With MS0, we obtain for Sc4FeRu3 [Im-3m] (remark: doubtful) a mixing enthalpy with respect to Pm-3m ScFe and Pm-3m ScRu of 4.972 meV per atom.